At the level of a mean-field microkinetic model on rev-vdW-DF2 (worse than guessing on published processes), thermal ALD of W on W(110) from WO2Cl2, then HCHO (doses: 10 Pa for 2 s then 100 Pa for 10 s, with 5 s purges) (remark: this model missed its lab check; saturation is unsure, as dense layers rebuild the surface; no growth of W, with solid W17O47 favoured; that may be false, as this functional puts deposition too far uphill) shows a net growth per cycle (GPC) of W at 100 °C of 0.00 atoms/nm², a net growth per cycle (GPC) of W at 200 °C of 0.00 atoms/nm² and a net growth per cycle (GPC) of W at 300 °C of 0.00 atoms/nm².